Relaxed structures from a DFT study of the reaction N2* → 2 N* on Mo(321) precovered with 12.6 NH per nm²

They can include metastable forms and reference structures, such as a clean host or a free molecule. Learned potentials proposed many of the starting structures, and made any amorphous part.

A slab (H14Mo66N14), relaxed in rev-vdW-DF2 with the first 30 atoms held:
94
Lattice="9.9571 0 0 -1.9914 11.1768 0 0 0 25" pbc="T T F"
Mo 0 0 6
Mo 7.966 1.863 6
Mo 5.974 3.726 6
Mo 3.983 5.588 6
Mo 1.991 7.451 6
Mo 0 9.314 6
Mo 2.987 0.532 6.841
Mo 0.996 2.395 6.841
Mo 8.961 4.258 6.841
Mo 6.97 6.121 6.841
Mo 4.978 7.983 6.841
Mo 2.987 9.846 6.841
Mo 5.974 1.065 7.683
Mo 3.983 2.927 7.683
Mo 1.991 4.79 7.683
Mo 0 6.653 7.683
Mo 7.966 8.516 7.683
Mo 5.974 10.379 7.683
Mo 8.961 1.597 8.525
Mo 6.97 3.46 8.525
Mo 4.978 5.322 8.525
Mo 2.987 7.185 8.525
Mo 0.996 9.048 8.525
Mo -0.996 10.911 8.525
Mo 3.983 0.266 9.366
Mo 1.991 2.129 9.366
Mo 0 3.992 9.366
Mo 7.966 5.854 9.366
Mo 5.974 7.717 9.366
Mo 3.983 9.58 9.366
Mo 6.963 0.809 10.189
Mo 4.964 2.671 10.191
Mo 2.965 4.548 10.195
Mo 0.983 6.402 10.195
Mo -0.993 8.248 10.187
Mo 6.974 10.113 10.213
Mo 0.004 1.338 11.039
Mo 7.976 3.182 11.042
Mo 5.961 5.045 11.032
Mo 3.965 6.908 11.045
Mo 1.982 8.791 11.03
Mo 0.003 10.656 11.034
Mo 4.979 0.03 11.928
Mo 2.996 1.902 11.896
Mo 1.016 3.769 11.903
Mo 8.94 5.621 11.906
Mo 6.949 7.451 11.92
Mo 4.965 9.331 11.918
Mo 0.039 7.992 12.748
Mo 8.055 9.745 12.703
Mo 8.06 0.462 12.8
Mo 6.056 2.342 12.796
Mo 4.033 4.256 12.792
Mo 1.981 6.203 12.79
Mo 0.993 1.094 13.593
Mo 8.964 3.029 13.605
Mo 6.917 4.831 13.574
Mo 4.947 6.729 13.607
Mo 3.04 8.622 13.586
Mo 1.054 10.44 13.577
N 7.396 10.949 14.244
N 7.369 1.698 14.265
N 5.236 3.483 14.284
N 3.181 5.394 14.302
Mo 1.771 3.751 14.408
Mo 3.759 1.841 14.489
Mo 7.793 7.388 14.516
Mo -0.294 5.594 14.577
Mo 5.825 9.283 14.569
Mo 3.815 11.162 14.625
N 6.281 6.071 15.033
N 2.322 0.49 15.062
N 0.371 2.395 15.054
N 8.219 4.236 15.062
N 4.33 7.974 15.082
N 2.336 9.814 15.071
H 7.339 1.762 15.292
H 5.368 3.638 15.294
H 3.305 5.636 15.294
H 7.362 11.017 15.271
N 0.966 5.052 15.889
N 7.237 8.568 15.914
H 2.098 0.231 16.03
N 4.917 1.21 15.977
H 0.148 2.242 16.044
H 8.002 4.043 16.046
H 6.108 5.945 16.037
H 2.059 9.59 16.033
N 5.052 10.471 15.97
H 4.053 7.831 16.059
H 4.564 0.877 16.884
H 1.103 5.063 16.906
H 7.313 8.685 16.93
H 5.082 10.509 16.995
